Relaxed structures from a DFT study of interstitial H at the perfect screw dislocation in GaAs (F-43m)

They can include metastable forms and reference structures, such as a clean host or a free molecule. Learned potentials proposed many of the starting structures, and made any amorphous part.

The defect in the dipole's cell (As288Ga288H, charge -1), relaxed in r2SCAN:
577
Lattice="21.2493 -19.6576 2.0034 20.655 19.6576 -2.0062 0 0 16.0337" pbc="T T T"
Ga 30.106 10.239 -0.961
As 13.842 9.345 -0.75
Ga 13.84 6.893 -0.679
As 27.771 9.485 -0.741
As 25.458 6.194 -0.557
Ga 16.157 10.177 -0.598
Ga 23.126 10.261 -0.562
As 16.156 12.63 -0.56
Ga 25.431 13.561 -0.586
As 18.512 6.121 -0.503
Ga 20.822 6.964 -0.484
As 20.813 9.419 -0.526
As 23.117 12.718 -0.501
Ga 18.464 13.474 -0.472
Ga 18.54 3.67 -0.359
As 18.441 15.926 -0.321
Ga 20.737 16.782 -0.29
Ga 40.733 0.395 0.034
As 20.657 19.231 -0.016
Ga 5.792 0.485 0.118
Ga 14.123 -2.954 0.383
As 5.688 2.924 0.388
Ga 35.971 3.594 0.448
Ga 28.008 -2.849 0.456
As 33.655 2.724 0.617
Ga 8.003 3.7 0.62
As 11.854 -3.88 0.696
As 8.009 6.165 0.731
As 30.404 -6.963 0.821
Ga 11.812 -6.295 0.778
Ga 31.289 6.946 0.918
As 10.336 9.406 0.976
As 31.29 9.408 0.99
As 9.46 -6.964 1.126
Ga 32.731 -6.202 1.148
Ga 10.33 6.947 1.059
As 32.739 -3.751 1.157
As 28.939 6.248 1.221
Ga 12.665 10.19 1.206
As 12.726 2.786 1.329
Ga 28.929 3.821 1.304
Ga 26.614 10.288 1.306
H 30.341 0.488 1.394
As 15.018 6.091 1.371
As 17.326 9.378 1.425
As 24.297 9.457 1.428
As 26.616 12.748 1.373
Ga 14.976 13.457 1.425
Ga 7.042 -2.766 1.532
Ga 15.03 3.634 1.519
As 21.991 6.156 1.53
Ga 17.333 6.923 1.476
Ga 24.301 7 1.459
Ga 19.638 10.217 1.477
As 19.627 12.671 1.528
Ga 21.935 13.515 1.526
As 4.742 -3.638 1.591
Ga 35.038 -2.934 1.565
As 26.645 2.915 1.573
As 10.711 -0.566 1.662
As 19.711 2.849 1.683
Ga 22.014 3.7 1.671
As 21.901 15.967 1.685
As 34.879 -0.503 1.945
Ga 12.945 0.371 1.917
Ga 26.607 0.457 1.884
As 17.499 -0.455 2.025
As 24.342 -0.398 1.972
Ga 37.199 0.348 2.015
Ga 2.278 0.438 2.012
Ga 19.791 0.402 1.976
As 6.96 -0.331 2.1
As 20.004 -16.812 2.305
Ga 22.305 -15.957 2.315
As 22.201 -3.692 2.283
Ga 17.57 -2.907 2.274
Ga 24.507 -2.841 2.321
As 22.28 -13.503 2.449
As 19.922 -6.991 2.441
Ga 22.233 -6.146 2.442
As 15.269 -3.754 2.404
As 37.151 2.794 2.405
Ga 4.531 3.733 2.409
Ga 17.62 -12.752 2.499
Ga 24.59 -12.665 2.517
As 17.617 -10.291 2.547
As 24.588 -10.209 2.544
Ga 19.931 -9.448 2.493
Ga 15.279 -6.209 2.541
As 15.303 -13.594 2.601
As 26.901 -6.917 2.593
As 29.253 -3.654 2.555
Ga 10.612 -2.912 2.616
Ga 26.9 -9.367 2.672
As 9.175 3.016 2.721
Ga 12.965 -9.482 2.767
As 12.969 -7.03 2.778
Ga 29.231 -6.107 2.762
Ga 32.485 3.622 2.774
As 32.474 6.092 2.851
Ga 30.114 10.241 3.049
Ga 31.582 -2.886 3.103
Ga 9.077 0.611 3.07
Ga 30.016 0.633 3.124
As 11.523 6.113 3.132
As 33.911 -7.019 3.194
Ga 8.29 -6.098 3.196
Ga 11.523 3.646 3.227
As 30.122 3.031 3.26
Ga 13.842 6.924 3.331
Ga 27.787 7 3.289
As 13.833 9.383 3.259
As 27.785 9.46 3.277
As 8.316 -3.627 3.367
Ga 16.152 10.196 3.409
Ga 23.121 10.254 3.447
As 16.143 12.649 3.444
Ga 25.425 13.553 3.414
As 18.505 6.111 3.503
As 25.47 6.185 3.454
Ga 20.816 6.957 3.523
As 20.809 9.412 3.48
As 23.114 12.71 3.503
Ga 18.453 13.486 3.537
As 36.209 -3.752 3.571
As 16.218 2.809 3.583
Ga 18.53 3.656 3.65
Ga 25.492 3.73 3.582
Ga 38.508 -2.908 3.696
Ga 3.543 -2.832 3.653
As 23.188 2.884 3.691
As 18.423 15.94 3.687
Ga 20.722 16.791 3.721
As 27.871 -0.34 3.864
As 38.432 -0.46 3.969
As 3.387 -0.393 3.996
As 20.969 -0.425 3.997
Ga 16.261 0.37 3.966
Ga 23.254 0.434 3.971
Ga 40.724 0.396 4.015
As 20.636 19.239 3.999
As 13.934 -0.483 4.068
Ga 33.756 0.274 4.091
Ga 5.653 0.442 4.078
As 31.572 -0.749 4.169
As 23.478 -16.771 4.294
Ga 18.806 -16.011 4.339
As 18.739 -3.73 4.29
Ga 21.04 -2.876 4.259
Ga 18.761 -6.184 4.439
As 25.719 -3.632 4.378
Ga 14.078 -2.928 4.389
Ga 28.049 -2.782 4.44
As 5.71 2.911 4.396
As 18.793 -13.551 4.482
As 25.762 -13.471 4.528
Ga 21.105 -12.703 4.461
As 21.103 -10.244 4.499
Ga 23.418 -9.399 4.532
As 16.452 -7.026 4.53
As 23.414 -6.941 4.47
Ga 35.942 3.594 4.478
Ga 16.454 -9.482 4.569
Ga 25.732 -6.092 4.555
Ga 14.142 -12.773 4.656
Ga 28.075 -12.646 4.696
As 14.144 -10.318 4.72
As 28.079 -10.194 4.698
As 11.745 -3.664 4.681
As 33.641 2.724 4.675
Ga 7.997 3.839 4.678
As 30.418 -6.946 4.834
Ga 11.759 -6.15 4.778
As 7.989 6.261 4.753
Ga 30.405 -9.399 4.925
Ga 31.29 6.924 4.931
As 10.34 9.425 4.983
As 31.289 9.391 4.995
As 9.452 -6.95 5.142
Ga 10.334 6.968 5.063
Ga 32.762 -6.21 5.186
As 32.758 -3.794 5.197
Ga 12.666 10.206 5.237
As 28.966 6.152 5.252
Ga 26.606 10.288 5.303
As 12.719 2.735 5.365
Ga 28.97 3.682 5.411
As 15.013 6.073 5.372
As 17.325 9.375 5.425
As 24.294 9.447 5.433
As 26.601 12.741 5.378
Ga 14.981 13.459 5.449
Ga 7.06 -2.807 5.505
Ga 15.027 3.61 5.532
As 21.988 6.154 5.534
Ga 17.328 6.917 5.481
Ga 24.3 6.99 5.466
Ga 19.638 10.218 5.482
As 19.631 12.674 5.529
Ga 21.941 13.521 5.529
As 4.747 -3.652 5.589
Ga 35.036 -2.932 5.587
As 26.648 2.916 5.6
Ga 9.04 0.559 5.674
As 19.712 2.848 5.684
Ga 22.017 3.699 5.672
As 21.912 15.977 5.683
Ga 19.783 0.398 5.943
Ga 26.766 0.475 5.894
As 17.5 -0.464 5.966
As 35.041 -0.5 6.015
As 6.833 -0.386 6.028
As 24.452 -0.383 5.994
Ga 37.296 0.347 6.031
Ga 12.847 0.33 6.13
Ga 2.273 0.44 6.053
As 19.995 -16.813 6.306
Ga 22.298 -15.962 6.315
As 22.217 -3.684 6.295
Ga 17.562 -2.912 6.265
Ga 24.527 -2.83 6.328
As 15.262 -3.764 6.383
As 37.173 2.795 6.409
Ga 4.528 3.733 6.389
As 22.284 -13.505 6.453
Ga 17.614 -12.75 6.512
Ga 24.596 -12.659 6.525
Ga 19.931 -9.444 6.505
As 19.927 -6.986 6.454
Ga 15.276 -6.218 6.535
Ga 22.24 -6.14 6.451
As 15.302 -13.594 6.625
As 17.618 -10.288 6.561
As 24.594 -10.203 6.55
As 26.917 -6.91 6.597
As 29.272 -3.602 6.575
Ga 12.96 -9.488 6.741
Ga 26.914 -9.369 6.673
As 12.959 -7.031 6.724
As 9.17 2.873 6.652
Ga 29.24 -6.063 6.762
Ga 10.609 -3.014 6.827
Ga 32.414 3.588 6.828
As 32.459 6.073 6.872
Ga 31.611 -2.823 7.134
As 10.694 -0.589 7.082
As 31.705 -0.41 7.142
As 11.508 6.106 7.131
Ga 30.107 10.232 7.052
As 33.913 -7.002 7.244
Ga 8.268 -6.108 7.213
Ga 11.479 3.644 7.2
Ga 13.84 6.895 7.332
Ga 27.777 7.017 7.261
As 13.844 9.347 7.256
As 27.776 9.466 7.266
As 8.272 -3.65 7.404
As 30.114 2.807 7.387
Ga 16.158 10.18 7.416
Ga 25.43 13.563 7.424
As 18.512 6.121 7.508
As 25.468 6.178 7.459
Ga 20.822 6.964 7.528
As 20.813 9.419 7.486
Ga 23.125 10.262 7.45
As 16.159 12.632 7.45
As 23.117 12.719 7.511
Ga 18.464 13.476 7.544
As 36.211 -3.751 7.595
As 16.241 2.813 7.594
Ga 25.489 3.72 7.614
Ga 38.507 -2.906 7.721
Ga 3.558 -2.821 7.652
As 23.179 2.885 7.697
Ga 18.54 3.669 7.652
As 18.444 15.929 7.69
Ga 20.74 16.786 7.724
Ga 23.231 0.433 7.941
As 38.444 -0.458 8.017
As 3.485 -0.378 8.006
As 20.933 -0.422 7.987
As 27.826 -0.379 7.999
Ga 16.425 0.377 7.963
Ga 40.722 0.399 8.042
As 20.661 19.235 7.989
As 14.184 -0.506 8.052
Ga 33.768 0.285 8.101
Ga 5.788 0.486 8.13
As 23.471 -16.766 8.302
Ga 18.814 -16.001 8.347
As 18.724 -3.723 8.294
Ga 21.028 -2.871 8.258
Ga 18.751 -6.179 8.445
As 25.703 -3.658 8.393
Ga 14.121 -2.956 8.397
As 5.687 2.926 8.401
As 18.802 -13.545 8.488
As 25.765 -13.468 8.537
Ga 21.111 -12.701 8.465
As 21.107 -10.245 8.506
Ga 23.42 -9.403 8.539
As 16.439 -7.018 8.539
As 23.413 -6.949 8.478
Ga 28.016 -2.801 8.461
Ga 35.975 3.617 8.474
Ga 16.443 -9.477 8.578
Ga 25.728 -6.108 8.559
Ga 30.045 0.476 8.571
Ga 8.002 3.7 8.634
Ga 14.122 -12.761 8.667
Ga 28.072 -12.622 8.738
As 14.123 -10.293 8.728
As 28.081 -10.173 8.723
As 11.853 -3.882 8.71
As 33.686 2.749 8.684
As 8.009 6.165 8.745
As 30.417 -6.925 8.838
Ga 11.811 -6.298 8.792
Ga 30.413 -9.389 8.936
Ga 31.287 6.952 8.928
As 10.339 9.405 8.987
As 31.291 9.413 9.006
As 9.46 -6.969 9.14
Ga 10.33 6.945 9.072
Ga 32.733 -6.126 9.204
As 28.939 6.259 9.247
Ga 12.673 10.171 9.218
As 32.723 -3.656 9.258
As 12.726 2.784 9.342
Ga 28.962 3.832 9.318
Ga 26.613 10.291 9.308
As 15.02 6.085 9.38
As 17.329 9.374 9.437
As 24.296 9.456 9.439
As 26.615 12.75 9.381
Ga 14.993 13.438 9.448
Ga 7.041 -2.765 9.546
Ga 15.031 3.63 9.53
As 21.989 6.156 9.541
Ga 17.334 6.92 9.489
Ga 24.301 6.999 9.466
Ga 19.64 10.215 9.491
As 19.632 12.669 9.541
Ga 21.938 13.515 9.54
As 4.741 -3.635 9.602
Ga 35.046 -2.932 9.612
As 26.668 2.907 9.61
As 10.711 -0.568 9.676
As 19.707 2.849 9.694
Ga 22.009 3.7 9.679
As 21.905 15.967 9.697
Ga 12.945 0.369 9.931
Ga 26.607 0.433 9.919
As 17.495 -0.455 10.034
As 35.009 -0.492 10.031
As 24.335 -0.396 10.002
Ga 2.281 0.44 10.023
Ga 19.786 0.402 9.977
As 6.958 -0.33 10.113
Ga 37.288 0.376 10.065
As 20.004 -16.807 10.314
Ga 22.305 -15.953 10.327
As 22.197 -3.692 10.298
Ga 17.569 -2.906 10.286
Ga 24.499 -2.837 10.329
As 15.268 -3.753 10.418
As 37.187 2.82 10.418
Ga 4.532 3.732 10.424
As 22.284 -13.498 10.462
Ga 17.627 -12.74 10.516
Ga 24.595 -12.659 10.532
Ga 19.934 -9.443 10.508
As 19.923 -6.987 10.456
Ga 22.234 -6.145 10.456
As 15.316 -13.575 10.622
As 17.622 -10.282 10.563
As 24.595 -10.201 10.559
As 26.916 -6.899 10.611
Ga 15.279 -6.207 10.556
As 29.27 -3.609 10.604
Ga 10.612 -2.912 10.63
Ga 26.91 -9.354 10.688
As 9.174 3.013 10.736
Ga 12.965 -9.478 10.781
As 12.969 -7.027 10.793
Ga 29.248 -6.08 10.781
Ga 32.49 3.661 10.774
As 32.476 6.123 10.871
Ga 9.075 0.609 11.084
Ga 29.951 0.667 11.056
As 11.524 6.106 11.145
Ga 30.112 10.253 11.06
As 33.933 -7.041 11.199
Ga 8.29 -6.097 11.208
Ga 11.523 3.641 11.241
Ga 31.59 -2.905 11.306
As 30.128 3.073 11.313
Ga 13.847 6.906 11.344
Ga 27.769 7.041 11.285
As 13.843 9.359 11.267
As 27.777 9.489 11.287
As 8.315 -3.626 11.381
Ga 16.16 10.18 11.426
Ga 25.427 13.553 11.428
As 18.504 6.11 11.518
As 25.462 6.194 11.466
Ga 20.816 6.956 11.536
As 20.81 9.412 11.495
Ga 23.122 10.255 11.459
As 16.159 12.632 11.463
As 23.115 12.71 11.518
As 36.241 -3.769 11.589
As 16.216 2.809 11.598
Ga 25.479 3.737 11.58
Ga 18.466 13.476 11.555
Ga 38.535 -2.912 11.719
Ga 3.547 -2.831 11.667
As 23.175 2.892 11.703
Ga 18.527 3.655 11.663
As 18.443 15.93 11.705
Ga 20.738 16.788 11.739
As 27.857 -0.33 11.946
As 38.499 -0.461 12.001
As 3.388 -0.392 12.01
As 20.94 -0.426 12.006
Ga 16.261 0.371 11.979
Ga 23.209 0.442 11.97
Ga 40.775 0.4 12.041
As 20.657 19.235 12.029
As 13.934 -0.482 12.083
Ga 5.653 0.441 12.093
Ga 33.933 0.366 12.1
As 23.479 -16.769 12.307
As 18.733 -3.728 12.306
Ga 21.032 -2.875 12.271
As 31.681 -0.559 12.29
Ga 18.834 -15.995 12.356
As 25.691 -3.639 12.396
Ga 14.079 -2.926 12.405
As 5.708 2.908 12.412
As 18.806 -13.539 12.498
As 25.761 -13.472 12.543
Ga 21.116 -12.696 12.477
As 21.107 -10.239 12.515
Ga 23.421 -9.399 12.547
As 16.453 -7.02 12.546
As 23.411 -6.942 12.486
Ga 18.761 -6.181 12.454
Ga 27.996 -2.77 12.451
Ga 36.001 3.633 12.484
Ga 16.458 -9.474 12.585
Ga 25.727 -6.097 12.57
Ga 14.148 -12.755 12.668
Ga 28.075 -12.651 12.711
As 14.147 -10.304 12.737
As 28.078 -10.2 12.714
As 11.745 -3.66 12.697
As 33.696 2.788 12.667
Ga 7.995 3.834 12.694
As 30.416 -6.967 12.848
Ga 11.76 -6.145 12.793
As 7.987 6.254 12.769
Ga 30.406 -9.421 12.94
Ga 31.282 6.955 12.933
As 10.341 9.407 12.998
As 31.288 9.414 13.011
Ga 10.334 6.953 13.078
As 9.451 -6.941 13.157
Ga 32.772 -6.299 13.189
As 32.815 -3.881 13.233
Ga 12.676 10.161 13.246
Ga 28.919 3.793 13.339
As 28.939 6.234 13.259
Ga 26.602 10.298 13.322
As 12.719 2.735 13.383
As 15.013 6.07 13.394
As 17.328 9.369 13.447
As 26.6 12.748 13.397
Ga 7.061 -2.807 13.522
Ga 17.33 6.912 13.5
Ga 24.294 6.999 13.477
As 24.291 9.454 13.451
Ga 19.641 10.213 13.5
Ga 14.991 13.436 13.461
Ga 21.945 13.517 13.549
As 4.748 -3.652 13.604
Ga 35.085 -2.967 13.602
As 26.628 2.935 13.604
Ga 15.028 3.608 13.552
As 21.984 6.158 13.551
As 19.636 12.669 13.55
Ga 9.04 0.558 13.69
As 19.705 2.85 13.701
Ga 22.007 3.704 13.686
As 21.917 15.973 13.705
Ga 26.65 0.484 13.874
As 17.491 -0.462 13.985
As 35.141 -0.518 13.986
As 6.832 -0.386 14.044
As 24.372 -0.383 13.998
Ga 19.771 0.401 13.96
Ga 12.85 0.33 14.148
Ga 2.288 0.438 14.077
Ga 37.386 0.367 14.053
As 20.014 -16.809 14.324
Ga 22.312 -15.959 14.334
As 22.2 -3.686 14.312
Ga 17.56 -2.909 14.283
Ga 24.502 -2.828 14.342
As 15.261 -3.76 14.401
As 37.197 2.805 14.422
Ga 4.529 3.729 14.408
As 22.288 -13.504 14.471
Ga 17.632 -12.734 14.527
Ga 24.597 -12.663 14.543
Ga 19.937 -9.439 14.521
As 19.925 -6.983 14.47
Ga 22.236 -6.141 14.468
As 15.32 -13.566 14.637
As 17.624 -10.277 14.577
As 24.588 -10.21 14.567
As 26.898 -6.932 14.613
Ga 15.278 -6.213 14.552
As 29.215 -3.668 14.579
Ga 26.907 -9.388 14.691
As 12.96 -7.023 14.741
As 9.169 2.872 14.669
Ga 12.962 -9.477 14.756
Ga 29.224 -6.126 14.782
Ga 10.61 -3.013 14.845
As 31.682 -0.618 14.822
Ga 32.473 3.646 14.783
As 32.46 6.111 14.874
Ga 31.559 -3.052 15.112
As 10.696 -0.587 15.101
As 33.932 -7.056 15.244
Ga 8.269 -6.104 15.231
Ga 11.479 3.643 15.219
As 11.507 6.104 15.151
As 30.108 2.986 15.293
Ga 27.761 7.043 15.285
As 8.273 -3.647 15.423
As 36.233 -3.772 15.613
As 16.241 2.815 15.617
Ga 25.469 3.74 15.61
Ga 38.526 -2.916 15.733
Ga 3.563 -2.825 15.672
As 23.168 2.89 15.712
Ga 29.865 0.63 15.822
As 27.713 -0.42 15.939
Ga 33.812 0.31 15.913
As 38.457 -0.471 16.049
As 3.491 -0.382 16.032
As 20.914 -0.422 16.01
Ga 16.426 0.38 15.988
Ga 23.202 0.439 15.965
As 14.185 -0.504 16.073
As 23.475 -16.769 16.324
As 18.721 -3.723 16.313
Ga 21.023 -2.871 16.28
Ga 18.839 -15.995 16.366
As 25.685 -3.661 16.401
As 18.808 -13.541 16.505
Ga 21.116 -12.7 16.484
As 21.106 -10.245 16.523
As 23.407 -6.951 16.495
Ga 18.751 -6.178 16.464
As 25.763 -13.474 16.556
Ga 16.447 -9.474 16.595
Ga 23.419 -9.405 16.558
As 16.44 -7.016 16.557
Ga 25.722 -6.117 16.578
Ga 14.134 -12.747 16.679
As 14.125 -10.283 16.744
As 28.074 -10.187 16.741
Ga 28.07 -12.633 16.756
Ga 30.409 -9.419 16.952
